GGA-PBE run on ordered Hf₀.₇₅Zr₀.₂₅O₂ (No. 111), +1% [001] uniaxial strain finished: electron effective mass = 0.94 m_e
GGA-PBE run on YGa₂N₃ (No. 8) finished: electron effective mass = 0.15 m_e
GLLB-SC run on Pb4SSeTe2 (C2/m) (remark: doubtful) finished: electron effective mass = 0.16 m_e
GGA-PBEsol run on GeSi4C5 (P3m1) finished: electron effective mass = 0.33 m_e
PBE+D3(BJ) run on ordered In₀.₄Al₀.₆As (No. 5) finished: electron effective mass = 0.06 m_e
DFT-LDA run on GeBi₃SbTe₇ (No. 156), (0001) plane strained biaxially by -1.5% finished: electron effective mass = 0.11 m_e
GGA-PBE run on indium metaphosphate (InP₃O₉) (No. 9), (001) plane strained biaxially by +0.8% finished: electron effective mass = 0.62 m_e
GGA-PBEsol run on zinc chromite (ZnCr₂O₄) (No. 141) finished: electron effective mass = 0.91 m_e